Computed values

1. Bi on Pd's site in amorphous Pd80Si20, mean over sites: r2SCAN meta-GGA (remark: not checked against measurements; a learned potential made the glass; some hops differ from the host atom's; sites were chosen for an easy hop of the host's atom) binding energy to a neighboring Pd vacancy (positive = attractive) 0.46 eV
2. Ta on Pd's site in amorphous Pd80Si20, mean over sites: RPBE on r2SCAN geometries (remark: not checked against measurements; a learned potential made the glass; some hops differ from the host atom's; sites were chosen for an easy hop of the host's atom) binding energy to a neighboring Pd vacancy (positive = attractive) -0.21 eV